First-principles data

When SnAl2Se in I-42d, tetragonal is calculated with r2SCAN-L (remark: doubtful), the directional harmonic mean hole mass ⟨1/mh*⟩⁻¹ is 0.536 m₀.

When TaLaN2O in Pbcm, orthorhombic is calculated with TM, the directional harmonic mean hole mass ⟨1/mh*⟩⁻¹ is 2.777 m₀.